A (112) slab of Th2Hg3Sn3 in Pmmm was studied in r²SCAN, where its surface energy equals 0.7 J/m². Within r²SCAN+rVV10, a (100) slab of wurtzite-derived Zn2PN3 is found to have a surface energy of 1.6 J/m². The (10-10) surface of Hf9Re4As in P63/mmc was studied in r²SCAN, where its surface energy equals 2.0 J/m². A (21-31) slab of Ti2Co12P7 in P-6 was studied in r²SCAN, where its surface energy equals 2.1 J/m². Within r²SCAN, the (001) surface of ScHfGe4 in Amm2 is found to have a surface energy of 1.4 J/m². The (110) surface of LiMg3Pb2 in Ibam was studied in r²SCAN, where its surface energy equals 0.5 J/m². A (112) slab of BeSO4 in I-4 was studied in r²SCAN, where its surface energy equals 0.6 J/m². The (11-24) surface of LaCuSi in P63/mmc was studied in r²SCAN, where its surface energy equals 1.2 J/m². A (010) slab of CrB-type CaSi in Cmcm was studied in r²SCAN, where its surface energy equals 0.6 J/m². Within r²SCAN, a (310) slab of Hf4TaN5 in I4/m is found to have a surface energy of 1.6 J/m². Within r²SCAN, a (10-14) slab of Ca2InTaO6 in R3 (remark: may be polar) is found to have a surface energy of 1.6 J/m². A (311) slab of CdMn4Se8 in F-43m was studied in r²SCAN, where its surface energy equals 0.3 J/m².